Calculated properties

Within r²SCAN, Sn2Rh3Si [P1, No. 1] is found to have a K0 of 125 GPa.

Within r²SCAN+rVV10, Sc8ZrN6 [R-3] is found to have a K0 of 136 GPa.

Within r²SCAN, Al2ZnAg [R-3m, No. 166] is found to have a K0 of 95 GPa.

Zr10N8H [P-1, No. 2] was studied in r²SCAN, where its K0 equals 225 GPa.

Within r²SCAN, Er2Se3O9 [P-1, No. 2] is found to have a K0 of 46 GPa.

Within r²SCAN, Zn3As2O8 [P2_1/c, No. 14] is found to have a K0 of 74 GPa.

Hf4SrN6 [C2/m, No. 12] was studied in r²SCAN, where its K0 equals 169 GPa.

Within r²SCAN+rVV10, PbZr3C [Cmcm, No. 63] is found to have a K0 of 128 GPa.

MoV3O6 [R-3, No. 148] was studied in r²SCAN+U, where its K0 equals 204 GPa.

Heusler InTiNi2 was studied in r²SCAN, where its K0 equals 164 GPa.

ZnTm2S4 [Pnma, No. 62] was studied in r²SCAN, where its K0 equals 75 GPa.

Within r²SCAN, Cd2GeAs4 [Pnma, No. 62] is found to have a K0 of 50 GPa.

LaFe(BO3)2 [R-3] was studied in r²SCAN+U, where its K0 equals 152 GPa.

Within r²SCAN, CuHfSi2 [P4/nmm, No. 129] is found to have a K0 of 143 GPa.

MnCuLiO4 [Imma, No. 74] was studied in r²SCAN, where its K0 equals 138 GPa.

CdCu2GeTe4 [I-4, No. 82] was studied in r²SCAN+rVV10, where its K0 equals 54 GPa.

TiAl4O8 [C2/m, No. 12] was studied in r²SCAN, where its K0 equals 186 GPa.

DyKTe2 [R-3m, No. 166] was studied in r²SCAN, where its K0 equals 31 GPa.

Within r²SCAN+rVV10, Cr2MgF12 [P-1, No. 2] is found to have a K0 of 26 GPa.

Within r²SCAN, 6H-TcBaO3 [P6_3/mmc, No. 194] is found to have a K0 of 141 GPa.

Ga3AuPr [I4mm, No. 107] was studied in r²SCAN+rVV10, where its K0 equals 96 GPa.

In the lab, Fe2MnO4 (Fd-3m) shows a bulk modulus of 185 GPa (spinel). spinel Fe2MnO4 was studied in r²SCAN+U+rVV10, where its K0 equals 176 GPa.

Co7Ti [Fm-3m, No. 225] was studied in r²SCAN, where its K0 equals 192 GPa.

Within r²SCAN, rock-salt ZrB is found to have a K0 of 163 GPa.